formula; symmetry; case; theory; work function [eV]
SmGdCrNiSi4; Pmmn; (011) surface; r2SCAN; 3.40